First-principles data

Calculations on a Zn atom (bonded to 4 O; 3.71 Å from the defect) at an O vacancy (charge 0; the missing O was bonded to 2 In and 1 Zn; nearest metals Zn at 1.7 Å, In at 1.8 Å, In at 2.3 Å, Ga at 3.2 Å and Ga at 3.2 Å) in InGaZnO4 (amorphous, quench rate = 270 K/ps) with r2SCAN (remark: such values missed their lab check; a learned potential made the glass) yield a ⁶⁷Zn C_Q of 24.3 MHz and an EFG tensor asymmetry of 0.42.

Calculations on a Zn atom (bonded to 5 O; 3.71 Å from the defect) at an O vacancy (charge 0; the missing O was bonded to 2 Ga and 1 Zn; nearest metals Ga at 1.4 Å, Ga at 1.6 Å, Zn at 1.7 Å, Ga at 3.1 Å and Ga at 3.5 Å) in amorphous indium gallium zinc oxide with an atomic ratio of In:Ga:Zn = 1:1:4 with LAK on r2SCAN geometries (remark: such values missed their lab check; a learned potential made the glass) yield a ⁶⁷Zn C_Q of 14.5 MHz.